DFT results

Compound  Symmetry  System  Theory  Remark  Result
rhombohedral Cd4ZnSeTe4  R3m, rhombohedral  -  Stillinger-Weber (force field)  -  bulk modulus B0 47 GPa
rhombohedral CrB2  R-3m, rhombohedral  -  SCAN  -  average DOS within approximately ±0.2 eV of the Fermi level 0.357 states/eV per atom
triclinic C14H12O8S4  P-1, triclinic  uniaxial strain ∥ [100]: +3.6%  DFT-LDA  -  average electron effective mass 3.59 m0
hexagonal CeNi2Al3  P6/mmm, hexagonal  -  RPA@PBEsol  doubtful: it includes the strain energy of another functional's geometry  formation energy per atom -0.64 eV atom⁻¹